Simulation summary

MnCoPd₃Ni₃ (P4̄m2) (-2% uniaxial strain along [001]) was studied in DFT-PBEsol, where its a equals 3.694 Å, its c-axis length equals 7.252 Å, its crystal density equals 10.22 g/cc, its mean distance to the closest neighbouring atom equals 2.529 Å, its shortest Co nearest-neighbour distance equals 2.495 Å and its d_max from Co to its first coordination shell equals 2.612 Å.

Ag2Nb2O3Se3 (R3) (at 4 GPa) was studied in DFT-PBE, where its a equals 6.225 Å, its c-axis length equals 15.45 Å, its crystal density equals 6.597 g/cc and its mean distance to the closest neighbouring atom equals 2.246 Å.

ordered W₀.₇₅Mo₀.₂₅Si₂ (P2/m) was studied in DFT (r2SCAN), where its a equals 4.516 Å, its unit-cell edge length b equals 4.543 Å, its c-axis length equals 7.850 Å, its crystal density equals 8.992 g/cc, its mean distance to the closest neighbouring atom equals 2.587 Å and its conventional-cell β equals 90.37 °.

Within DFT-PBEsol, InGa2N2As (P3m1) (-1% biaxial strain in the (11-20) plane) is found to have an a of 3.528 Å, a c-axis length of 8.853 Å, a crystal density of 6.159 g/cc, a mean distance to the closest neighbouring atom of 2.082 Å, a shortest In nearest-neighbour distance of 2.160 Å and a d_max from In to its first coordination shell of 2.170 Å.